Calculations on a P-for-O substitution in monoclinic hafnium oxide [P2₁/c] (charge +2, spin 1/2, on the O site with 3 Hf at a mean 2.08 Å, about C1 symmetry, nucleus: Hf with 6 O at 2.04 to 2.20 Å and 1 P at 2.50 Å, 2.5 Å from the atom with the most spin) with HSE06 (remark: this charge is never the stable one; the isotropic part lacks core polarization) yield an isotropic component of the ¹⁷⁷Hf hyperfine tensor of 9.24 MHz and a dipolar ¹⁷⁷Hf hyperfine coupling constant T (A∥ = a_iso + 2T) of 4.69 MHz.